First-principles data

BaAg2F8 (#82); r2SCAN shifted to the HSE06 gap; no(589 nm) 1.85; real part of the refractive index for E ∥ c at 589 nm 1.59